compound, space group, functional, elastic stiffness coefficient c44 [GPa], isotropic Poisson ratio (VRH), longitudinal sound velocity v_l (polycrystalline) [km/s], transverse sound velocity v_t of the polycrystalline aggregate [km/s], Debye temperature Θ_D from the average sound velocity [K]
Sn2ZrBa3O9, P4/mmm, rigid-ion Morse (force field), 91.97, 0.251, 6.534, 3.767, 513.0
V2SiC, P4/mmm, PET-OMAD-S (machine-learned potential), 65.96, 0.282, 8.057, 4.442, 653.9
TiPbO2Se, P4/mmm, SevenNet-l3i5 (machine-learned potential), 21.53, 0.285, 4.815, 2.638, 342.5
Mo2YKO6, P4/mmm, MACE-MPA-0 (machine-learned potential), 53.13, 0.334, 6.654, 3.326, 470.0